When Tl3Bi2PuTe6 in C2/m is calculated with r2SCAN+rVV10, the energy above the ground-state hull is 7 meV per atom, the cohesion energy is 3.14 eV atom⁻¹, the calculated density is 8.05 g/cc and the SOC-corrected formation energy is -0.493 eV atom⁻¹.
We ran r2SCAN shifted to the HSE06 gap on tetragonal Ag1 Bi1 F6 Pd1 in P42nm, No. 102 and found that its refractive index perpendicular to the c axis at 589 nm is 1.80 and its refractive index n in the crystallographic c direction at λ = 589 nm is 1.82.
We ran r2SCAN+rVV10 on monoclinic Sb5 Sc6 Sn1 in C2/m, No. 12 and found that its bulk modulus B is 71 GPa.
When orthorhombic Ag1 C1 Zr2 in Cmcm, No. 63 is calculated with r2SCAN, the bulk modulus B is 136 GPa.